r²SCAN gives A15 SnNb3 (-1.6% uniaxial deformation along [001]) a density of electronic states g(E) within roughly 0.2 eV on either side of the Fermi level of 1.221 states/eV per atom, a strain-induced change in total energy of -0.232 meV per atom and a σ_uniaxial (tensile > 0) of -1.921 GPa. r²SCAN predicts that VPt [P4/mmm] (+2% uniaxial strain along [001], other dimensions held) has a lowest optical phonon frequency at Γ (imaginary shown as negative) of 160.4 1/cm.